Computed values

Formula; Space group; Method; Hyperbolic window width [eV]; Mean imaginary part of the interband dielectric function from 800 to 2500 nm
Y2PtAu; Amm2; r²SCAN; 0.00; 38
Ca₃Pt₂In₃; P-62m, no. 189; r²SCAN; 0.00; 37
SrAgGa₂; Cmcm, no. 63; r²SCAN; 0.00; 36
Ca₂MgNiGa₆; P-3m1, no. 164; r²SCAN; 0.00; 39
Ag₃ZnSn; P2₁/m, no. 11; r²SCAN; 0.00; 44
LaGaAl₃; I4mm, no. 107; r²SCAN; 0.00; 40
Ni₃Sb₂; Ibam, no. 72; r²SCAN; 0.00; 47
Pt6AgIn8; R-3; r²SCAN; 0.00; 21
Ba3CaMg8; R3m; r²SCAN; 0.00; 42
Y₅CuAu₄; P4/mmm, no. 123; r²SCAN; 0.00; 29
Zr₄In; Imma, no. 74; r²SCAN; 0.00; 49
Pt₂Ag₃Au₂; C2/m, no. 12; r²SCAN; 0.00; 33